fluorite-type AmO₂
functional: WC
total magnetic moment per atom: 1.7 μ_B/atom

KOsOCl₄ [#12], +1.6% uniaxial strain parallel to [010]
functional: rev-vdW-DF2
total magnetic moment per atom: 0.1 μ_B/atom

Fe₂Te₃ [#148]
functional: DFT-PBEsol
total magnetic moment per atom: 0.4 μ_B/atom

DyPo [#166], +2.4% equibiaxial strain in (112̄0)
functional: SCAN+rVV10
total magnetic moment per atom: 0.0 μ_B/atom

MnFe₂Pt₂Ni₅ [#123]
functional: DFT-r2SCAN
total magnetic moment per atom: 1.3 μ_B/atom

MnFe5Ga4 [P4/mmm]
functional: PBEsol+SOC
total magnetic moment per atom: 0.4 μ_B/atom

wurtz-stannite Cu₂FeSiS₄, AFM ↑↑↓↓
functional: PBEsol+U
total magnetic moment per atom: 0.0 μ_B/atom

V₅Ru₄Co [#123]
functional: BLYP
total magnetic moment per atom: 0.3 μ_B/atom

CaSc₂FeO₆ [#148]
functional: sX-LDA
total magnetic moment per atom: 0.2 μ_B/atom

CoNb [Pm-3m], on the lattice of CoV
functional: MS1
total magnetic moment per atom: 0.9 μ_B/atom

Hf₄MnCu [#123]
functional: DFT-r2SCAN
remark: doubtful: the run may have ended in a false, metastable or unconverged electronic or spin state
total magnetic moment per atom: 0.0 μ_B/atom

PuOI [#129]
functional: PBEsol+SOC
total magnetic moment per atom: 1.6 μ_B/atom

Hf₃Cr₂C₂N₃ [#107]
functional: MS1
total magnetic moment per atom: 0.6 μ_B/atom

Fe₂Pd₃Ni₃ [#47], -1% equibiaxial strain in (001)
functional: HISS
total magnetic moment per atom: 1.3 μ_B/atom

HfMnRhCo [#216]
functional: OFR2
total magnetic moment per atom: 1.3 μ_B/atom

W2V2STe7 [P3m1]
functional: DFT (LDA)
total magnetic moment per atom: 0.1 μ_B/atom

W₃VS₆Se₂ [#156], at 4 GPa
functional: HSE03
total magnetic moment per atom: 0.1 μ_B/atom

IrF₄ [#43], -1% equibiaxial strain in (100)
functional: DFT-r2SCAN
total magnetic moment per atom: 0.2 μ_B/atom

Mn₅Fe [#65]
functional: HSE12s
total magnetic moment per atom: 4.3 μ_B/atom

LaTi7O12 [Im-3], on the lattice of LaMn7O12
functional: DFT-r2SCAN
total magnetic moment per atom: 0.3 μ_B/atom

PbLaFeSnO₆ [#7]
functional: DFT-PBEsol
remark: not the ground state
total magnetic moment per atom: 0.5 μ_B/atom

Mn₇Pd₉ [#139], at 12 GPa
functional: DFT-r2SCAN
remark: not the ground state
total magnetic moment per atom: 2.0 μ_B/atom

GdAgSe₂ [#109], at 1.5 GPa
functional: MS0
total magnetic moment per atom: 1.8 μ_B/atom

NiPd₃ [#65]
functional: PBEsol+SOC
total magnetic moment per atom: 0.4 μ_B/atom